Calculated properties

We ran PBEsol on rescaled r²SCAN geometries on an isolated 0.61 nm thick (111) slab of CoSi₂ (space group Fm3̄m, no. 225) (6 atomic planes, both sides ending in Si 0.77 Å above the adjacent Co plane as cut, ordered N overlayer adsorbed on the upper side at 8.2 atoms nm⁻², current in the [101̄] direction at 300 K) (remark: not checked against measurements) and found that its conductance per unit width in the ballistic limit is 5.09 G₀/nm, its Sharvin conductance per unit cross section G_Sh/A is 0.643 ×10¹⁵ S/m², its conductance per unit cross section relative to bulk in the ballistic limit is 0.799, its relative conductivity σ/σ_bulk (constant-τ approximation, same τ for both) is 0.390 and its ballistic conductance normalized to the clean-film value in the same crystallographic direction is 0.610.

When an isolated 1.12 nm thick (111) slab of RhAl (space group Pm3̄m, no. 221) (thickness 13 atomic layers, two Al-terminated surfaces, T = 300 K, I ∥ [101̄]) is calculated with PBEsol on rescaled r²SCAN geometries (remark: not checked against measurements), the conductance per unit width in the ballistic limit is 8.39 G₀/nm, the Sharvin conductance per unit cross section G_Sh/A is 0.583 ×10¹⁵ S/m², the conductance per unit cross section relative to bulk in the ballistic limit is 1.38 and the relative conductivity σ/σ_bulk (constant-τ approximation, same τ for both) is 0.933.